Simulation summary

When MgCu intermetallic (Pm$\bar{3}$m, #221) is calculated with DFT (r2SCAN), the ε$_1$ at 633 nm is -20 and the imaginary dielectric function ε$_2$(633 nm) is 27.